Relaxed structures from a DFT study of the reaction La-O + H2 → La-H + H-O of one molecule with one La-O bond in amorphous La2O3

They can include metastable forms, forms that only their symmetry keeps from distorting, and reference structures, such as a clean host or a free molecule. Many lattices were held, and may come from another functional. Learned potentials proposed many of the starting structures, and made any amorphous part.

A cell of the film with the gas or its products, at a minimum along the reaction's path (2 H, 42 La and 63 O atoms), relaxed in r2SCAN+rVV10:
107
Lattice="12.3345 0.0095 0.8775 -0.0024 11.913 -0.1963 0.8781 -0.1907 12.3965" pbc="T T T"
La 4.005 11.351 0.17
La 4.918 8.069 0.54
O 5.218 3.727 0.551
O 8.102 3.636 0.683
O 11.07 3.039 1.01
O 1.09 6.585 1.011
La 11.48 10.201 0.96
La 0.886 1.791 1.161
La 3.162 4.817 1.206
O 5.788 0.534 1.546
O 9.338 6.16 1.749
O 3.659 9.655 1.786
La 6.741 4.976 2.006
O 2.857 0.834 2.084
O 0.409 9.96 2.063
La 7.371 10.879 2.211
La 9.27 2.283 2.284
O 9.552 9.453 2.276
O 3.926 6.803 2.412
La 1.882 8.226 2.528
La 11.619 5.145 2.574
O 6.802 8.396 2.562
O 1.072 3.857 2.858
La 4.797 1.702 3.248
O 4.515 4.141 3.382
O 9.048 0.284 3.522
O 7.163 2.95 3.67
La 8.814 7.646 3.74
La 1.884 11.397 3.822
O 12.266 0.85 3.876
O 10.342 3.497 4.021
La 10.816 10.884 4.208
O 6.295 0.061 4.314
O 7.064 6.007 4.329
La 5.231 7.851 4.265
O 10.8 6.369 4.376
La 2.548 5.048 4.573
O 1.43 7.146 4.569
O 3.428 9.541 4.871
O 3.581 0.779 5.095
O 9.715 9.136 5.22
La 5.989 4.23 5.331
La 8.028 1.187 5.476
La 12.027 2.583 5.466
O 0.806 0.811 5.747
La 9.308 4.814 5.657
O 6.494 9.151 5.77
O 1.169 3.782 5.948
O 4.023 6.577 5.92
O 12.566 9.946 5.942
La 5.036 11.01 5.871
O 3.948 3.8 6.175
La 11.457 7.786 6.227
O 9.954 0.054 6.4
La 2.264 8.346 6.547
O 7.762 3.261 6.68
O 9.295 6.786 6.826
La 2.493 2.028 6.852
La 8.432 9.919 6.977
O 10.656 3.723 7.202
O 7.021 -0.036 7.26
La 11.822 11.32 7.836
La 4.055 5.382 8.002
O 1.047 9.829 8.028
O 12.581 6.914 8.128
O 4.259 10.511 8.161
O 4.37 2 8.367
O 10.41 9.352 8.38
O 2.224 4.056 8.647
O 3.156 7.382 8.736
La 9.142 2.66 8.785
H 4.778 2.814 8.763
La 12.43 4.682 8.797
La 8.524 6.87 8.928
O 1.275 0.907 8.982
O 6.14 6.273 8.957
O 7.534 9.119 9.071
La 5.249 8.572 9.171
La 5.841 0.425 9.294
O 10.061 0.471 9.706
La 2.357 10.767 9.717
H 4.579 3.887 9.828
O 8.739 4.693 9.88
O 7.089 2.373 10.036
La 11.938 8.205 10.067
O 11.123 3.211 10.241
La 2.695 2.462 10.29
La 8.898 10.519 10.586
O 9.953 7.056 10.726
La 6.506 4.717 10.84
O 3.894 0.486 10.903
O 1.282 8.857 10.933
La 2.304 6.73 11.05
O 6.817 11.635 10.97
O 12.567 5.947 11.104
O 4.496 9.187 11.188
La 11.553 1.235 11.415
La 10.405 4.86 11.738
O 10.758 9.602 11.67
O 0.955 0.075 11.823
O 4.58 6.061 11.778
La 7.59 1.682 12.248
O 2.577 3.453 12.301
O 7.553 6.212 12.491
O 7.708 9.437 12.477
O 9.636 0.484 12.811
La 9.353 7.881 12.845

A cell of the film after the reaction (2 H, 42 La and 63 O atoms), relaxed in r2SCAN+rVV10:
107
Lattice="12.3345 0.0095 0.8775 -0.0024 11.913 -0.1963 0.8781 -0.1907 12.3965" pbc="T T T"
La 4.003 11.367 0.169
O 5.215 3.747 0.572
La 4.911 8.098 0.582
O 8.109 3.653 0.708
O 11.07 3.031 0.986
O 1.101 6.599 1.018
La 11.502 10.193 0.962
La 0.892 1.794 1.124
La 3.155 4.833 1.219
O 5.771 0.543 1.579
O 9.408 6.191 1.714
O 3.61 9.68 1.804
La 6.732 4.97 2.019
O 2.845 0.841 2.089
O 0.398 9.94 2.073
La 7.355 10.881 2.239
La 9.286 2.271 2.286
O 9.562 9.472 2.268
O 3.934 6.808 2.463
La 11.639 5.15 2.552
La 1.877 8.204 2.566
O 6.801 8.473 2.63
O 1.097 3.863 2.857
La 4.77 1.688 3.296
O 4.516 4.123 3.416
O 9.025 0.29 3.546
O 7.181 2.957 3.69
La 8.857 7.633 3.697
O 12.213 0.857 3.808
La 1.869 11.359 3.788
O 10.36 3.517 3.989
La 10.795 10.876 4.213
O 7.093 6.039 4.303
La 5.252 7.864 4.317
O 6.266 0.05 4.363
O 10.823 6.369 4.37
La 2.583 5.021 4.603
O 1.453 7.101 4.606
O 3.413 9.519 4.901
O 3.509 0.742 5.102
O 9.672 9.119 5.219
La 6.025 4.266 5.334
La 12.04 2.592 5.411
La 8.007 1.182 5.499
La 9.325 4.802 5.648
O 0.724 0.773 5.697
O 1.19 3.755 5.936
O 4.077 6.472 5.919
O 12.542 9.915 5.92
La 4.985 11.025 5.936
O 6.39 9.128 5.952
La 11.449 7.782 6.238
O 4.075 3.648 6.28
O 9.905 -0.002 6.411
La 2.271 8.304 6.576
O 7.761 3.269 6.702
O 9.318 6.742 6.84
La 2.357 1.941 6.868
La 8.404 9.916 6.989
O 10.672 3.698 7.177
O 6.998 -0.018 7.295
H 4.615 2.631 7.606
La 11.785 11.28 7.826
La 4.102 5.34 8.047
O 1.06 9.821 8.02
O 12.591 6.914 8.137
O 4.257 10.535 8.209
O 4.331 1.97 8.284
O 10.421 9.308 8.344
O 2.214 4.052 8.612
O 3.198 7.362 8.73
La 9.158 2.678 8.797
La 12.434 4.686 8.788
O 1.277 0.912 8.948
La 8.548 6.875 8.939
O 6.163 6.28 8.986
O 7.57 9.117 9.114
La 5.279 8.599 9.169
La 5.848 0.527 9.315
O 10.075 0.463 9.691
La 2.364 10.79 9.713
O 8.762 4.707 9.895
H 4.458 4.06 10.036
O 7.123 2.411 10.083
La 11.951 8.202 10.077
O 11.137 3.211 10.23
La 2.752 2.525 10.274
La 8.888 10.553 10.612
O 9.974 7.052 10.747
O 3.905 0.54 10.898
La 6.515 4.746 10.868
O 1.303 8.857 10.923
O 6.811 11.664 10.985
O 12.595 5.949 11.097
La 2.339 6.74 11.054
O 4.514 9.209 11.194
La 11.571 1.234 11.401
La 10.433 4.859 11.75
O 10.767 9.614 11.664
O 0.967 0.064 11.807
O 4.603 6.125 11.852
La 7.586 1.699 12.289
O 2.549 3.499 12.3
O 7.558 6.237 12.534
O 7.707 9.461 12.504
O 9.638 0.504 12.794
La 9.358 7.903 12.834

A cell of the film after the gas was taken out (42 La and 63 O atoms), relaxed in r2SCAN+rVV10:
105
Lattice="12.3345 0.0095 0.8775 -0.0024 11.913 -0.1963 0.8781 -0.1907 12.3965" pbc="T T T"
O 1.563 3.644 0.065
La 4.804 8.004 0.363
O 5.206 3.675 0.514
O 8.111 3.614 0.668
O 1.105 6.579 0.918
La 11.494 10.043 0.899
O 11.104 2.905 0.98
La 0.893 1.617 1.094
La 3.173 4.776 1.219
O 5.771 0.461 1.508
O 9.258 6.162 1.637
O 3.562 9.568 1.61
La 6.74 4.967 1.939
O 0.394 9.917 2.032
O 2.866 0.758 2.061
O 9.563 9.411 2.205
La 7.37 10.84 2.192
La 9.283 2.255 2.268
O 3.969 6.77 2.356
La 11.74 5.041 2.503
La 1.869 8.152 2.496
O 6.822 8.493 2.649
O 1.101 3.887 2.951
La 4.79 1.63 3.231
O 4.465 4.044 3.399
O 9.044 0.268 3.498
O 7.161 2.901 3.646
La 8.884 7.574 3.624
La 1.883 11.324 3.776
O 12.3 0.809 3.884
O 10.417 3.451 3.972
O 7.083 5.998 4.231
La 10.793 10.849 4.153
O 6.307 -0.04 4.31
O 10.876 6.348 4.268
La 5.254 7.804 4.273
La 2.581 4.955 4.639
O 1.487 7.061 4.585
O 3.413 9.468 4.831
O 3.568 0.711 5.078
O 9.615 9.133 5.169
La 5.991 4.229 5.301
La 8.006 1.177 5.458
La 12.106 2.568 5.455
La 9.352 4.775 5.578
O 0.86 0.78 5.76
O 4.215 6.293 5.818
O 12.522 9.92 5.862
La 5.016 10.973 5.882
O 1.294 3.651 6.091
La 11.429 7.769 6.173
O 6.259 9.02 6.191
O 4.103 3.496 6.337
O 9.931 0.042 6.373
La 2.238 8.287 6.544
O 7.806 3.27 6.641
O 9.323 6.732 6.732
La 2.531 1.849 6.897
La 8.394 9.938 6.958
O 10.739 3.735 7.13
O 6.94 0.063 7.289
La 11.781 11.279 7.769
La 4.194 5.248 8.049
O 1.049 9.849 7.97
O 12.559 6.926 8.095
O 4.208 10.851 8.139
O 10.407 9.322 8.23
O 3.265 7.421 8.572
La 9.255 2.642 8.732
La 12.462 4.702 8.816
La 8.501 6.833 8.846
O 2.224 4.459 8.936
La 5.302 8.699 8.921
O 1.404 1.035 8.996
O 6.159 6.311 8.977
O 7.606 9.086 9.061
La 5.707 0.918 9.26
O 4.729 3.211 9.431
O 10.152 0.421 9.65
La 2.367 10.822 9.692
O 8.751 4.696 9.802
La 11.862 8.233 10.01
O 7.361 2.359 10.072
O 11.154 3.207 10.214
La 2.703 2.672 10.363
La 8.802 10.579 10.537
La 6.447 4.589 10.723
O 9.879 7.079 10.68
O 1.273 8.803 10.799
O 6.692 11.718 10.76
O 3.831 0.603 10.929
La 2.285 6.665 10.862
O 4.516 9.168 11.01
O 12.452 5.993 11.067
La 11.575 1.207 11.402
O 4.492 5.865 11.645
O 10.676 9.608 11.613
La 10.337 4.884 11.677
O 0.911 -0.058 11.795
La 7.607 1.652 12.273
O 7.479 6.188 12.441
O 7.575 9.458 12.42
La 4.921 11.115 12.438
O 9.616 0.477 12.761
La 9.252 7.904 12.757

A cell of the film with the gas or its products, at a minimum along the reaction's path (2 H, 42 La and 63 O atoms), relaxed in r2SCAN+rVV10:
107
Lattice="12.3345 0.0095 0.8775 -0.0024 11.913 -0.1963 0.8781 -0.1907 12.3965" pbc="T T T"
O 1.469 3.69 0.084
La 4.778 8.053 0.425
O 5.137 3.714 0.54
O 10.92 3.17 0.725
O 8.005 3.699 0.703
O 1.156 6.622 0.888
La 11.446 10.145 0.864
La 0.972 1.605 1.058
La 3.107 4.83 1.252
O 5.783 0.514 1.544
O 9.431 6.26 1.509
O 3.509 9.628 1.663
La 6.623 4.982 1.996
O 0.33 9.866 1.973
O 2.883 0.791 2.066
La 9.275 2.295 2.19
O 9.518 9.509 2.19
La 7.362 10.892 2.248
La 11.731 5.081 2.329
O 3.991 6.802 2.376
La 1.828 8.169 2.504
O 6.787 8.57 2.681
O 1.212 3.948 2.922
La 4.794 1.673 3.263
O 4.476 4.08 3.402
O 9.084 0.337 3.511
La 8.911 7.582 3.489
O 7.287 3.02 3.685
O 10.544 3.521 3.739
O 12.305 0.735 3.792
La 1.917 11.297 3.75
La 10.764 10.77 4.134
O 10.826 6.39 4.187
O 7.155 6.048 4.289
La 5.26 7.862 4.314
O 6.354 0.072 4.365
O 1.52 7.098 4.602
La 2.548 4.97 4.699
O 3.463 9.544 4.841
O 3.568 0.738 5.062
O 9.576 8.95 5.212
La 12.138 2.518 5.319
La 5.946 4.286 5.342
La 9.337 4.677 5.413
H 11.917 5.267 5.397
La 8.126 1.281 5.529
O 0.856 0.742 5.704
O 4.24 6.327 5.825
O 12.552 9.894 5.811
La 5.053 11.06 5.904
H 12.05 4.988 6.098
O 9.865 11.705 6.133
O 1.182 3.638 6.164
La 11.45 7.703 6.192
O 6.224 9.067 6.275
O 3.997 3.563 6.352
O 10.271 2.898 6.592
La 2.276 8.376 6.563
O 7.581 3.407 6.703
La 2.48 1.859 6.879
La 8.396 9.973 6.957
O 9.883 6.104 7.091
O 6.983 0.155 7.322
La 11.75 11.271 7.686
O 1.045 9.958 7.97
La 4.257 5.343 8.066
O 12.746 7.026 8.136
O 10.441 9.196 8.118
O 4.221 10.97 8.166
O 3.349 7.528 8.577
La 9.198 2.756 8.706
La 8.57 6.841 8.824
La 12.573 4.864 8.933
O 1.449 1.175 9.02
O 2.291 4.669 9.047
O 6.2 6.4 9.002
La 5.362 8.789 8.964
O 7.676 9.145 9.094
La 5.697 1.004 9.249
O 4.747 3.291 9.443
O 10.164 0.449 9.575
La 2.367 10.91 9.703
O 8.688 4.758 9.875
La 11.857 8.306 9.998
O 7.351 2.393 10.087
O 11.145 3.315 10.063
La 2.733 2.777 10.377
La 8.774 10.706 10.56
O 9.886 7.099 10.671
La 6.443 4.674 10.765
La 2.342 6.796 10.84
O 1.253 8.921 10.774
O 6.642 -0.143 10.956
O 3.779 0.682 11.038
O 4.479 9.207 11.043
O 12.476 6.084 11.056
La 11.582 1.321 11.292
O 10.628 9.654 11.586
La 10.344 4.886 11.72
O 4.489 5.925 11.653
O 0.851 0.05 11.774
La 7.546 1.726 12.284
O 7.529 9.536 12.448
O 7.452 6.252 12.514
La 4.939 11.142 12.453
O 9.607 0.579 12.66
La 9.212 7.964 12.693

A cell of the film with the gas or its products, at a minimum along the reaction's path (2 H, 42 La and 63 O atoms), relaxed in r2SCAN+rVV10:
107
Lattice="12.3345 0.0095 0.8775 -0.0024 11.913 -0.1963 0.8781 -0.1907 12.3965" pbc="T T T"
O 1.461 3.722 0.113
La 4.796 8.079 0.41
O 5.136 3.721 0.538
O 8.011 3.692 0.688
La 11.454 10.184 0.834
O 1.183 6.654 0.898
La 0.91 1.667 1.122
La 3.121 4.855 1.272
O 5.771 0.553 1.501
O 9.492 6.265 1.485
O 3.519 9.65 1.624
O 2.849 0.797 2.025
La 6.648 4.972 1.997
O 0.328 9.876 1.955
La 9.326 2.274 2.118
O 9.527 9.531 2.169
La 7.348 10.923 2.215
La 11.748 5.132 2.292
O 4.014 6.824 2.367
La 1.867 8.204 2.503
O 6.781 8.635 2.706
O 1.322 3.921 2.953
La 4.715 1.664 3.215
O 4.56 4.067 3.407
O 9.091 0.33 3.481
La 8.898 7.603 3.451
O 10.699 3.469 3.604
O 7.606 3.183 3.732
La 1.875 11.298 3.744
O 12.313 0.739 3.861
La 10.756 10.746 4.108
O 10.742 6.314 4.193
O 6.325 0.146 4.31
O 7.171 6.077 4.269
La 5.266 7.837 4.307
O 1.536 7.076 4.581
La 2.54 4.95 4.729
O 3.466 9.521 4.808
O 3.543 0.706 5.01
La 9.314 4.549 5.139
O 9.612 8.87 5.201
La 12.169 2.57 5.392
La 5.957 4.29 5.366
La 8.161 1.248 5.536
O 0.842 0.707 5.738
O 4.284 6.272 5.822
O 12.577 9.801 5.791
La 5.07 11.053 5.845
La 11.506 7.607 6.126
O 9.84 11.597 6.109
O 1.3 3.55 6.217
H 11.768 4.982 6.345
O 6.215 9.048 6.271
O 10.11 2.698 6.378
O 4.068 3.495 6.4
La 2.273 8.407 6.552
O 7.536 3.403 6.747
La 2.538 1.774 6.898
H 10.803 5.336 6.914
La 8.397 9.909 6.935
O 9.865 5.78 7.227
O 6.981 0.096 7.289
La 11.722 11.22 7.652
O 1.042 9.973 7.958
La 4.297 5.342 8.08
O 12.766 7.04 8.122
O 10.422 9.058 8.077
O 4.182 11.02 8.091
O 3.368 7.546 8.549
La 9.165 2.919 8.607
La 12.666 4.863 8.9
La 8.565 6.88 8.852
La 5.361 8.823 8.936
O 1.465 1.217 9.046
O 6.216 6.442 9.025
O 2.355 4.724 9.112
O 7.677 9.153 9.101
La 5.728 1.027 9.197
O 10.235 0.388 9.535
O 4.789 3.316 9.485
La 2.372 10.94 9.684
O 8.651 4.814 9.911
O 7.415 2.387 10.021
O 11.147 3.369 9.958
La 11.869 8.297 9.986
La 2.77 2.796 10.412
La 8.793 10.736 10.548
O 9.884 7.116 10.666
La 6.443 4.697 10.79
La 2.369 6.825 10.826
O 1.269 8.954 10.758
O 6.645 -0.132 10.916
O 3.816 0.692 10.969
O 12.491 6.115 11.039
O 4.475 9.235 11.008
La 11.607 1.362 11.2
O 10.638 9.654 11.572
La 10.383 4.886 11.702
O 4.507 5.953 11.66
O 0.839 0.114 11.79
La 7.552 1.745 12.232
O 7.548 9.547 12.437
La 4.929 11.17 12.408
O 7.468 6.274 12.548
O 9.599 0.583 12.6
La 9.236 7.981 12.683
O 11.785 3.053 13.005

A cell of the film after the reaction (2 H, 42 La and 63 O atoms), relaxed in r2SCAN+rVV10:
107
Lattice="12.3345 0.0095 0.8775 -0.0024 11.913 -0.1963 0.8781 -0.1907 12.3965" pbc="T T T"
O 1.46 3.713 0.112
La 4.816 8.028 0.328
O 5.146 3.674 0.498
O 8.025 3.657 0.666
O 1.212 6.643 0.89
La 11.479 10.2 0.892
La 0.933 1.684 1.18
La 3.15 4.825 1.246
O 5.773 0.524 1.497
O 9.475 6.235 1.516
O 3.569 9.586 1.567
O 2.855 0.744 2.027
La 6.664 4.947 1.978
O 0.353 9.854 2.04
La 9.344 2.264 2.139
La 11.746 5.133 2.239
O 9.569 9.507 2.224
La 7.375 10.92 2.207
O 4.052 6.785 2.337
La 1.93 8.184 2.485
O 6.84 8.641 2.73
O 1.397 3.834 2.959
La 4.703 1.633 3.21
O 4.63 4.033 3.386
O 9.1 0.314 3.505
La 8.915 7.582 3.503
O 10.749 3.469 3.596
O 7.671 3.185 3.736
La 1.841 11.299 3.794
O 12.315 0.744 3.905
O 7.163 6.061 4.212
O 10.825 6.281 4.157
La 10.756 10.753 4.153
O 6.315 0.133 4.297
La 5.281 7.822 4.289
O 1.56 7.034 4.585
La 2.63 4.916 4.696
O 3.436 9.509 4.792
O 3.529 0.702 5.034
La 9.325 4.515 5.132
O 9.678 8.877 5.228
La 12.175 2.595 5.415
La 6.003 4.281 5.372
La 8.149 1.223 5.553
O 0.831 0.749 5.764
O 4.372 6.226 5.793
La 5.057 11.036 5.828
O 12.599 9.8 5.915
La 11.553 7.554 6.029
O 1.296 3.629 6.198
O 9.819 11.578 6.154
O 6.189 9.024 6.253
O 10.084 2.646 6.356
O 4.071 3.485 6.353
La 2.189 8.464 6.542
H 11.397 4.97 6.692
O 7.538 3.337 6.752
La 2.53 1.806 6.907
O 9.485 6.267 6.914
La 8.377 9.872 6.943
H 10.304 5.66 7.072
O 6.972 0.032 7.292
La 11.683 11.277 7.722
O 1.008 9.998 8.005
La 4.282 5.321 8.062
O 12.617 7.096 8.117
O 4.142 10.998 8.062
O 10.276 9.408 8.418
O 3.286 7.513 8.501
La 9.206 2.79 8.644
La 12.671 4.896 8.927
La 8.472 6.908 8.942
La 5.284 8.81 8.874
O 6.158 6.416 9.049
O 1.463 1.219 9.061
O 2.361 4.695 9.121
O 7.557 9.129 9.106
La 5.734 0.983 9.199
O 4.788 3.279 9.437
O 10.171 0.539 9.577
La 2.364 10.945 9.706
O 8.696 4.782 9.833
O 7.398 2.382 10.029
O 11.179 3.376 9.97
La 11.857 8.335 10.04
La 2.789 2.776 10.419
La 8.841 10.657 10.475
O 9.882 7.122 10.708
O 6.687 11.746 10.703
La 6.453 4.618 10.76
La 2.374 6.823 10.829
O 1.268 8.966 10.804
O 3.861 0.668 10.941
O 4.447 9.2 10.972
O 12.504 6.121 11.074
La 11.625 1.386 11.255
O 4.508 5.894 11.635
O 10.651 9.665 11.648
La 10.36 4.884 11.695
O 0.87 0.127 11.828
La 7.599 1.676 12.224
O 7.554 9.504 12.417
La 4.955 11.131 12.394
O 7.498 6.236 12.506
O 9.639 0.553 12.671
La 9.253 7.979 12.74
O 11.783 3.071 13.004

A cell of the film after the gas was taken out (42 La and 63 O atoms), relaxed in r2SCAN+rVV10:
105
Lattice="12.3345 0.0095 0.8775 -0.0024 11.913 -0.1963 0.8781 -0.1907 12.3965" pbc="T T T"
O 5.151 3.734 0.523
La 4.833 8.074 0.479
O 8.018 3.713 0.721
La 11.404 10.251 0.879
O 1.196 6.65 0.958
La 0.995 1.669 1.065
La 3.111 4.861 1.22
O 5.771 0.528 1.549
O 9.568 6.304 1.487
O 3.547 9.666 1.677
La 6.599 4.971 2.003
O 0.283 9.827 1.954
O 2.882 0.81 2.08
La 9.275 2.292 2.191
O 9.495 9.527 2.193
La 7.344 10.888 2.263
La 11.746 5.11 2.373
O 4.004 6.819 2.408
La 1.861 8.236 2.542
O 6.791 8.549 2.683
O 1.188 3.909 2.86
La 4.788 1.676 3.294
O 4.504 4.095 3.361
O 9.076 0.337 3.528
La 8.928 7.574 3.47
O 7.269 3.007 3.702
O 10.501 3.541 3.724
O 12.293 0.717 3.751
La 1.905 11.352 3.796
La 10.753 10.75 4.152
O 7.196 6.058 4.327
O 10.789 6.318 4.305
La 5.285 7.881 4.348
O 6.328 0.059 4.384
La 2.545 5.001 4.622
O 1.491 7.106 4.596
O 3.461 9.557 4.835
O 3.534 0.774 5.117
O 9.557 8.893 5.234
La 12.08 2.517 5.264
La 5.958 4.299 5.341
La 9.357 4.681 5.451
La 8.124 1.278 5.551
O 0.792 0.788 5.704
O 4.198 6.376 5.849
O 12.548 9.913 5.796
La 5.022 11.087 5.945
O 1.032 3.761 5.959
O 9.843 11.651 6.144
La 11.479 7.679 6.2
O 3.959 3.606 6.256
O 6.205 9.079 6.303
O 10.178 2.785 6.534
La 2.324 8.356 6.577
O 7.549 3.439 6.74
La 2.355 2.034 6.887
La 8.387 9.955 6.98
O 6.973 0.162 7.348
O 10.162 5.87 7.269
La 11.755 11.261 7.693
O 1.064 9.938 7.961
La 4.186 5.297 8.051
O 12.807 7.084 8.119
O 10.447 9.14 8.116
O 4.254 10.891 8.22
O 2.193 4.187 8.565
O 3.326 7.446 8.649
La 9.18 2.759 8.704
La 12.443 4.908 8.786
La 8.639 6.794 8.828
O 1.407 1.096 8.984
O 6.229 6.359 8.954
La 5.379 8.73 8.989
O 7.696 9.091 9.128
La 5.672 1.013 9.274
O 4.715 3.336 9.494
O 10.152 0.433 9.568
La 2.361 10.938 9.685
O 8.693 4.753 9.913
O 11.138 3.302 10.039
La 11.916 8.3 10.004
O 7.338 2.391 10.087
La 2.653 2.774 10.343
La 8.767 10.707 10.57
La 6.439 4.691 10.748
O 9.976 7.043 10.664
O 1.245 9.009 10.821
O 6.628 -0.14 10.973
O 3.772 0.71 11.015
O 12.667 6.069 10.995
La 2.399 6.97 10.96
O 4.467 9.153 11.077
La 11.573 1.323 11.271
O 10.634 9.647 11.571
La 10.417 4.853 11.74
O 4.517 5.981 11.672
O 0.859 0.129 11.779
La 7.546 1.737 12.29
O 2.349 3.561 12.437
O 7.49 6.266 12.537
O 7.569 9.541 12.463
La 4.92 11.155 12.458
O 9.614 0.574 12.654
La 9.257 7.954 12.676
O 11.789 3.011 13.106
